First-principles data

At the GGA-PBEsol level, an Ir atom occupying a Pt lattice site (IrPt) (next to 6 Fe, 6 Mn, 1 Pd and 1 Pt) in PdPt2Fe6Mn3 (No. 25) (on 1 of 4 sublattice sites) shows a DOS within ~0.4 eV of EF of 1.013 states/eV per atom, a spin polarization around the Fermi energy of 3.37 %, a net spin magnetic moment per cell of 49.68 μ_B and a largest atomic spin magnetic moment of 3.011 μ_B.
At the r²SCAN level, Sn2RhLa (No. 12) shows a DOS within ~0.4 eV of EF of 0.452 states/eV per atom.